At the DFT-HSE06 level, the Zn–Zn complex (Zn(Al)–Zn(Al)) in AlN (charge 0, spin 1, about Cs symmetry, nucleus: Al with 4 N at 1.87 to 1.90 Å, 1.87 Å from the atom with the most spin, mean of 2 alike) (remark: sensitive to the k-mesh) shows a quadrupole coupling eQVzz/h of ²⁷Al of 4.33 MHz, a field-gradient asymmetry η of 0.47, a net spin on the atom (in its Voronoi cell) of -0.002 electrons, a net s spin on the atom (in its PAW sphere) of -0.003 electrons, a net p spin on the atom (in its PAW sphere) of -0.005 electrons and a net d spin on the atom (in its PAW sphere) of 0.003 electrons.
According to DD-PBE0 on HSE06 geometries, the Y–Zn complex (Y(Al)–Zn(Al)) in α-Al2O3 (space group R-3c, #167) (charge 0, spin 1/2, about C1 symmetry, nucleus: Al with 6 O at 1.82 to 1.98 Å, 1.98 Å from the atom with the most spin) has a quadrupole coupling eQVzz/h of ²⁷Al of -4.27 MHz and a net spin on the atom (in its Voronoi cell) of -0.007 electrons.